Simulation summary

crystal & system & method & remark & work function of the adsorbate-covered surface [eV] \\
\hline
bare C54-TiSi2(001) & intact adsorbed SiMe3(NMe2), coverage 0.64 per nm² & r²SCAN on r²SCAN+rVV10 geometries & the thin slab distorts; the surface is metastable, as it has a lower form; a bond of the surface opens & 3.23 \\
ruthenium (0001) bearing a complete H adlayer in the fcc positions & reacted NEt3 (turned into C6H16N (with H from the slab, with no bond to the surface)), coverage 0.99 per nm² & r²SCAN on r²SCAN+rVV10 geometries & other products may be lower & 2.47 \\
adsorbate-free Mo (110) facet & intact adsorbed NO, coverage 0.89 per nm² & r²SCAN on r²SCAN+rVV10 geometries & - & 4.75 \\
adsorbate-free Cu (111) facet & intact adsorbed SiCl2, coverage 1.14 per nm² & r²SCAN on r²SCAN+rVV10 geometries & at best metastable, as a reacted form is lower & 5.07 \\
adsorbate-free W (110) facet & intact adsorbed PhSH, coverage 0.88 per nm² & r²SCAN on r²SCAN+rVV10 geometries & at best metastable, as a reacted form is lower & 3.97 \\
Ir(111), with a quarter layer of O in fcc hollows (2×2) & adsorbed atomic H, coverage 0.98 per nm² & r²SCAN on r²SCAN+rVV10 geometries & - & 5.77 \\
adsorbate-free Rh (111) facet & intact adsorbed SF4, coverage 1.01 per nm² & r²SCAN on r²SCAN+rVV10 geometries & - & 5.71 \\
clean Si-Co-Si trilayer-terminated CoSi2(111) & intact adsorbed C2H4, coverage 0.91 per nm² & r²SCAN on r²SCAN+rVV10 geometries & - & 4.82 \\
bare NiSi(010), in the setting Pnma, whose b is the shortest axis & intact adsorbed CO2, coverage 0.89 per nm² & r²SCAN on r²SCAN+rVV10 geometries & the thin slab distorts; the surface is metastable, as it has a lower form & 5.41 \\